First-principles data

Task: estimate the r2SCAN result for an In atom (bonded to 6 O; 3.57 Å from the defect) at an O vacancy holding one H (charge +1; as H on metal; the missing O was bonded to 2 Ga; nearest metals Ga at 1.8 Å, Ga at 2.0 Å, Ga at 2.7 Å, In at 3.3 Å and In at 3.6 Å) in a-InGaO (In:Ga = 1:2) (remark: not checked against measurements; a learned potential made the glass; without the cell's charged background, about 0.2 eV higher per unit of positive charge; with the core hole its sign may differ).
Answer: initial-state indium 1s core-electron binding energy minus its mean value in the film without defects -0.17 eV and initial-state ΔBE(In 1s) vs. the same atom without the defect 0.05 eV

Q: What does DLPNO-CCSD(T)/CBS//B3LYP-D4 plus ωB97M-V/SMD solvation give for the breaking of the B–F bond of [BF3-F]⁻(aq) by a water molecule with the aid of HF (direct reaction in 1 M etchant without forming an adduct, 3 extra explicit solvent waters) (remark: this method missed its lab check)?
A: The relative Gibbs energy of the pre-reactive complex (25 °C, separated reactants as zero) is 28.6 kJ mol⁻¹, the Gibbs free energy of the transition state (B–O formation, B–F cleavage, 3 H transfers) relative to the separated reactants at 25 °C is 144.6 kJ mol⁻¹ and the relative Gibbs energy of the post-reaction complex (25 °C, separated reactants as zero) is 56.2 kJ mol⁻¹.

Q: What does r2SCAN+rVV10 give for a freestanding (101)-oriented tetragonal Hf0.5Zr0.5O2 (P42/nmc) thin film with a thickness of 6 cation layers (indexed on a 3.6 × 3.6 × 5.2 Å cell, Hf and Zr in alternate planes, bare, doped with 1 Y for Hf and 1 interstitial H per 45 Å² cell, dopants in the outermost cation layer) (remark: this method missed its lab check; the doped film is only metastable with the dopants in the middle)?
A: The yttrium segregation energy with respect to the slab center (negative values favor segregation) is -2.261 eV per Y.

Task: estimate the r2SCAN+rVV10 result for the reaction O-SiH2(NEt2)* + H2O → O-SiH(NEt2)(OH)* + H2 (co-reactant's ligand exchange; following O-H* + SiH2(NEt2)2 → O-SiH2(NEt2)* + HNEt2; the grafted Si is bonded to one O of the surface) on (101) surface of α-cristobalite SiO2 with 4.9 Q³ silanols per nm² (1.63 nm² surface cell) (remark: not checked against measurements; includes a rearrangement after desorption).
Answer: desorption energy of the gaseous byproduct -0.41 eV

Q: What does DD-r2SCAN give for a vacancy of O in wurtzite BeO in P63mc (net spin 1 μB at charge -1 and 0 μB at charge -2) (remark: one charge is never the lowest (negative U); a lower electronic state was found; such barriers missed their lab check, and real ones can be far lower)?
A: The classical barrier for electron capture at charge state -1 (configuration-coordinate diagram) is 0.01 eV and the Marcus-theory energy barrier to electron capture, initial charge -1 is 0.00 eV.

Task: estimate the r2SCAN on HSE06 geometries result for a defect pair of Sr on the Hf site and Ti on the Hf site in ordered Hf0.5Zr0.5O2 in Pc (polar orthorhombic phase, Hf and Zr in alternate (001) planes, charge -1, spin 1/2, about C1 symmetry, nucleus: Sr with 8 O at 2.33 to 3.02 Å, part of the defect, 2.33 Å from the atom with the most spin) (remark: this charge is never the stable one; the sign means little, as η is near 1).
Answer: ⁸⁷Sr QCC (eQV_zz/h) -34.5 MHz

Task: estimate the HSE06 result for the arsenic vacancy (V_As) close to the interface of gallium-terminated GaAs(001) with Al2O3 (7.6 Å from interface 1 toward the GaAs bulk, top cation-terminated (001) GaAs/Al2O3 boundary, bonds to 4 Ga) (remark: one site in one model; this method missed its lab check).
Answer: isotropic HFCC (69Ga) of the atom with the largest spin population, charge state +2 421.9 MHz

Task: estimate the r2SCAN+rVV10 result for GeCl4 on H-terminated Si(111), all top-layer Si dangling bonds capped by H (molecularly adsorbed at 0.87 per nm²).
Answer: surface distortion energy 0.00 eV, adsorbate distortion energy 0.00 eV, interaction energy of the deformed adsorbate and surface -0.28 eV, non-local van der Waals contribution to the adsorption energy -0.23 eV, zero-point energy change upon adsorption (ΔZPE) 0.01 eV and highest harmonic ν̃ of the adsorbate 450 1/cm